DFT results

AlTaO4 [I41md], +3% biaxial strain in the (001) plane, other dimensions held | PET-OMat-S (machine-learned potential) | strain energy 24.54 meV per atom | average in-plane stress (tensile positive) 11.39 GPa
WMoSSe$_3$ [P3m1] | GFN1-xTB (tight binding) | effective mass of electrons 0.84 m₀